{"compound": "4H-silicon carbide", "space_group": "P6_3mc, No. 186", "system": "phosphorus-oxygen pair (P_C–O_i), 4H polytype, charge 0, spin 1/2, on the quasi-cubic site of C, about C1 symmetry, nucleus: O with 1 P at 1.56 Å and 1 Si at 1.62 Å, part of the defect, 1.62 Å from the atom with the most spin", "method": "r²SCAN on HSE06 geometries", "remark": "this charge is never the stable one; probably depends on the cell's size; sensitive to the k-mesh", "¹⁷O NQCC [MHz]": -5.34, "Voronoi atomic spin population ρ [electrons]": 0.016}
{"compound": "GaN (gallium nitride)", "system": "vacancy-fluorine pair (Vac_Ga–F_i), M_tot = 1 μ_B at q = +1, M_tot = 2 μ_B at q = 0", "method": "HISS", "remark": "the spin is unsure; may be a broken-symmetry spin state; the same atoms are lower as another defect; such values missed their lab check", "0 K emission peak width (FWHM) for capture of a CBM electron by the +1 charge state [eV]": 0.42, "0 K emission peak width (FWHM) for capture of a VBM hole by the 0 charge state [eV]": 0.44}
{"compound": "cubic rocksalt (B1) ZnO doped with tin on 4.17% of the cation sites, charge-balanced by vacancies on 4.17% of the cation sites", "system": "zero stress, one Zn44Sn2O48 special quasirandom structure (SQS)", "method": "r²SCAN+rVV10", "cell volume normalized per cation site [Å³]": 19.42}
{"compound": "Ce-doped polar orthorhombic ZrO2 (Pca2₁) with Ce on 6.25% of cation sites", "system": "epitaxial constraint: polar phase (001), biaxial strain +2%, orientation of lowest energy for this phase, 1 SQS, Zr30Ce2O64", "method": "r²SCAN+rVV10", "remark": "not checked against measurements", "computed Eg (counting any defect levels) [eV]": 2.31}
{"compound": "InP (indium phosphide)", "system": "oxygen replacing phosphorus (O_P), Td configuration in charge state 0", "method": "r²SCAN", "remark": "may depend on the cell's size and k-points", "average O–In bond length over 4 bonds to the defect O [Å]": 2.319, "total spin moment m_spin [μB]": 1}
{"compound": "a Si vacancy near the interface of Al2O3 on Si(001)", "system": "3.0 Å into the Si from interface 2, the lower (001) face of Si against Al2O3, at a site bonded to 4 Si", "method": "HSE06", "remark": "one site in one model", "net spin moment, q = -1 [μB]": 1, "d(Si–Si), shortest across the vacancy in the -1 charge state [Å]": 2.74, "Hirshfeld spin on the main spin-bearing atom, Si, q = -1 [μB]": 0.46}
{"compound": "bare rutile SnO2(110)", "system": "ordered monolayer of the sulfonic acid C6H6O3S (R-SO3H → RSO3* + H*, R = phenyl, H* on a surface anion), packing density 2.33 molecules/nm², 1 per supercell", "method": "optB88-vdW on rev-vdW-DF2 geometries", "remark": "not checked against measurements; sensitive to the slab's thickness", "reaction energy per molecule relative to the uncoated surface and gas-phase molecules (negative = favorable) [eV]": -3.44}
{"compound": "amorphous Hf41Si11N48 with one added Na atom", "system": "inserted into the largest voids, then relaxed, average over sites", "method": "r²SCAN", "remark": "this method missed its lab check; a learned potential made the glass; other atoms move most in some hops; single hops understate the barrier to diffusion", "migration barrier of the lowest-energy single hop, relative to its starting site [eV]": 1.13, "insertion energy at the transition state of the easiest hop, with respect to bulk Na [eV]": 1.60}